When a Zn atom (bonded to 4 O at 1.96 to 2.07 Å) in am-InGaZnO<sub>4</sub> (no defects, quench #6) is calculated with LAK on r2SCAN geometries (remark: such values missed their lab check; a learned potential made the glass), the ⁶⁷Zn NMR quadrupolar coupling parameter C_Q is -15.3 MHz.